Formula	Symmetry	Theory	Formation energy [eV/atom]
CaZn2N2	P-3m1	r²SCAN	-0.55
Cu2ZrGeS4	Pm	r²SCAN	-0.84